A C atom (in C10H10O3Sc; bonded to H, O and 2 C; one of 2 alike) of the adsorbed product of the step O-Sc(C5H5)2* + O3 → O-Sc(C5H5)(C5H5O3)* (earlier: ScCp3 binds at O-H and loses Cp as CpH) on SiO2(101) (α-cristobalite, single SiOH: 4.9 nm⁻²) (adsorbate coverage of 0.61 per nm²) was studied in PBEsol ΔSCF on r²SCAN+rVV10 geometries (remark: not checked against measurements; the product may have lower forms), where its core-level C 1s binding-energy shift (relative to C bonded to H, 2 C and Sc in gaseous ScCp3) equals 1.96 eV.
Within HSE06 ΔSCF on r²SCAN+rVV10 geometries, a C atom (in C10H24N3W; bonded to N and 3 C; one of 2 alike) of the adsorbed product of the step O-H* + W(NtBu)2(NMe2)2 → O-W(NtBu)2(NMe2)* + HNMe2 on surface-hydroxylated (0001) α-Al2O3 (areal density of bridging OH = 15.3 nm⁻²) (adsorbate coverage of 0.73 per nm²) (remark: not checked against measurements; the product may have lower forms) is found to have a core-level C 1s binding-energy shift (relative to C bonded to N and 3 C in gaseous W(NtBu)2(NMe2)2) of -1.32 eV.
Within PBEsol ΔSCF on r²SCAN+rVV10 geometries, a C atom (bonded to 3 H and N; C-N 1.47 Å; one of 9 alike) of intact adsorbed Ta(NMe2)5 on bare β-Si3N4(0001) (coverage 0.67 per nm²) (remark: not checked against measurements; the surface is metastable, as it has a lower form; at best metastable, as a reacted form is lower) is found to have a shift of the C 1s binding energy relative to C bonded to 3 H and N in gaseous Ta(NMe2)5 of 0.96 eV.
Within HSE06 ΔSCF on r²SCAN+rVV10 geometries, a C atom (in C3H9Si; bonded to 3 H and Si; C-Si 1.90 Å) of reacted SiMe3Cl (split into C3H9Si (on O) and Cl (on Hf)) on clean amorphous HfO2 surface (adsorbate coverage of 0.84 per nm²) (remark: not checked against measurements; one small patch, and a learned potential made the glass; other products may be lower) is found to have a C 1s CLS (ref.: C bonded to 3 H and 1 Si in gas-phase TMSCl) of -0.55 eV.
Within PBEsol ΔSCF on HSE06 geometries, a C atom (bonded to 4 Si at 1.75 to 1.88 Å; 2.5 Å from the defect's centre; 1.6 Å into the 4H-SiC from the interface at the Si face (0001) of 4H-SiC) at a C dangling bond (backed by three Si, a C adatom over a second-layer C) with N in place of the C (charge 0; 0.3 Å into the amorphous SiO2 from the interface at the Si face (0001) of 4H-SiC) in a stack of SiO2 on 4H-SiC(0001) and (000-1) (remark: atoms' shifts narrowly missed their lab check; one small model of the interface; atoms move off their sites) is found to have a C 1s core-level shift (CLS) referenced to the average binding energy inside the 4H-SiC with the defect absent of -0.23 eV, a C 1s binding energy shift due to initial-state effects, relative to the line averaged over the 4H-SiC interior before the defect is introduced of -0.29 eV and a core-hole relaxation contribution to the C 1s chemical shift vs. the defect-free 4H-SiC interior average of 0.06 eV.